Calculated properties

We ran GLLB-SC on Zn3SeTe2 (I-4m2) and found that its average electron effective mass is 0.11 m_0.
When RbAuSe (Cmcm, No. 63) is calculated with DFT (LDA), the average electron effective mass is 0.32 m_0.
We ran rVV10 on Hf3S4Se2 (Cm) (remark: doubtful) and found that its average electron effective mass is 0.59 m_0.
When In5GaP4Sb2 (C222, No. 21) is calculated with MS2 (remark: doubtful: the gap is so narrow that the bands may be inverted), the average electron effective mass is 0.04 m_0.